- Na3Ba3Bi2P (space group P-6): HSE03 (remark: doubtful: it includes the strain energy of another functional's geometry) mixing enthalpy with respect to P6̄2m NaBaP and P6̄2m NaBaBi 22.90 meV atom⁻¹